At the optB88-vdW level, Sc3Sb2Te (C2/c, #15) shows an average DOS within approximately ±0.4 eV of the Fermi level of 0.482 states/eV per atom.

According to r2SCAN+D3(BJ), NbMoSe4 (P-3m1, #164) (+1.5% axial strain along [11-20] at fixed cross-section) has an average DOS within approximately ±0.4 eV of the Fermi level of 0.383 states/eV per atom, an energy difference ΔE with respect to the unstrained lattice of 2.340 meV atom⁻¹ and a uniaxial stress (tension positive) of 2.423 GPa.

At the DFT (PBEsol) level, VCo3 (P63/mmc) (-1% biaxial strain in the (10-10) plane) shows an average DOS within approximately ±0.4 eV of the Fermi level of 0.990 states/eV per atom, an energy difference ΔE with respect to the unstrained lattice of 3.830 meV atom⁻¹ and an avg. in-plane stress (+ = tension) of -6.015 GPa.

At the DFT (PBEsol) level, Pd5Ag2Cu2Sn3 (Imm2, #44) (+2.4% uniaxial strain parallel to [001]) shows an average DOS within approximately ±0.4 eV of the Fermi level of 0.374 states/eV per atom, an energy difference ΔE with respect to the unstrained lattice of 1.615 meV atom⁻¹ and a uniaxial stress (tension positive) of 1.478 GPa.

At the r2SCAN meta-GGA level, Nb6Mn7 (R-3m) shows an average DOS within approximately ±0.4 eV of the Fermi level of 1.226 states/eV per atom.

According to DFT (PBEsol), PdSn (P21/m, #11) has an average DOS within approximately ±0.4 eV of the Fermi level of 0.370 states/eV per atom.

At the TPSS level, SiTe2 (Pa-3, #205) shows an average DOS within approximately ±0.4 eV of the Fermi level of 0.565 states/eV per atom.

At the TASK level, HfZr3Se6Te2 (P3m1, #156) (at 4.5 GPa) shows an average DOS within approximately ±0.4 eV of the Fermi level of 0.144 states/eV per atom.

According to HSE06 hybrid DFT, Hf6ZrTiN2 (P4/mmm, #123) (P4/mmm atomic arrangement with 33% mixed pairs) has an average DOS within approximately ±0.4 eV of the Fermi level of 0.702 states/eV per atom.

At the r2SCAN meta-GGA level, Hf4Pt2In5 (P2/m, #10) shows an average DOS within approximately ±0.4 eV of the Fermi level of 0.443 states/eV per atom.

At the DFT (PBEsol) level, NbMoTi2O8 (C222, #21) shows an average DOS within approximately ±0.4 eV of the Fermi level of 0.445 states/eV per atom, a near-EF spin polarization of 49.34 % and a highest spin magnetic moment among all atomic sites of 1.544 Bohr magnetons.

At the LAK level, Ru2Co3Si10 (R-3m) shows an average DOS within approximately ±0.4 eV of the Fermi level of 0.364 states/eV per atom.